Q: What does r²SCAN+rVV10 give for a 3-atom Mn cluster on W(110), with half a layer of O in threefold hollows (2×1) (lowest form found, including any reaction with the surface) (remark: it reacts with the surface, and a lower structure may well be missing)?
A: The shortest Mn-Mn internuclear distance in the cluster is 2.66 Å, the distance to the nearest surface O atom is 1.85 Å, the Q_Bader of the cluster is 2.76 e, the net Hirshfeld spin moment of the cluster is 3.6 Bohr magnetons and the adhesion energy of the cluster to the support, without cluster relaxation energy (positive = attractive) is 7.68 eV.

Task: estimate the r²SCAN+rVV10 result for Mn3/Al(111) (lowest flat-lying form).
Answer: shortest Mn-Mn internuclear distance in the cluster 2.65 Å, distance to the nearest surface Al atom 2.53 Å, net Hirshfeld spin moment of the cluster 12.6 Bohr magnetons and adhesion energy of the cluster to the support, without cluster relaxation energy (positive = attractive) 5.80 eV